{"compound": "RuTi2O6", "space_group": "P42/mnm", "method": "r2SCAN+U", "volume [Å³ per atom]": 10.6}
{"compound": "Cr3ScAs3", "space_group": "C2/m", "method": "r2SCAN+rVV10", "volume [Å³ per atom]": 17.2}
{"compound": "Si2O3F2", "space_group": "R-3m", "method": "r2SCAN", "volume [Å³ per atom]": 13.5}
{"compound": "CrN2", "space_group": "P-6m2", "method": "r2SCAN", "volume [Å³ per atom]": 7.8}
{"compound": "Mn6CN2", "space_group": "Pnnm", "method": "r2SCAN+rVV10", "volume [Å³ per atom]": 10.8}
{"compound": "CaFe2O4", "space_group": "P1", "method": "r2SCAN", "volume [Å³ per atom]": 12.8}
{"compound": "WLiSbO6", "space_group": "P312", "method": "r2SCAN", "volume [Å³ per atom]": 12.2}
{"compound": "ReFeF7", "space_group": "Pmmm", "method": "r2SCAN+U+rVV10", "volume [Å³ per atom]": 13.2}
{"compound": "NiCu2O3", "space_group": "P-1", "method": "r2SCAN+U", "volume [Å³ per atom]": 10.0}
{"compound": "WZn3LuN5", "space_group": "P21", "method": "r2SCAN", "volume [Å³ per atom]": 12.9}
{"compound": "Sr3Ca2O5", "space_group": "P-3m1", "method": "r2SCAN", "volume [Å³ per atom]": 15.8}
{"compound": "TiAgAu2P5", "space_group": "Pmmm", "method": "r2SCAN+rVV10", "volume [Å³ per atom]": 18.5}